Simulation summary

Ga₃N₂O₂F₁₁ (100) (space group C2/c); r2SCAN meta-GGA; surface energy per unit area: 0.06 J m⁻²